First-principles data

Formula	Space group	Functional	Remark	Energy of mixing from CsCdBr3 and CsHgBr3 in the Pm-3m structure [meV/atom]
ordered CsCd0.5Hg0.5Br3	Fm-3m, No. 225	DFT-r2SCAN	doubtful: the cell and its end members may not have kept one structure	4.690